Simulation summary

NaAlSnTe3Se (P1) was studied in PBEsol, where its formation energy per atom equals -0.46 eV/atom.

Within PET-MAD-S 1.6 (machine-learned potential), Pb2ZnSeTe2 (I-4m2) is found to have a formation energy per atom of -0.40 eV/atom.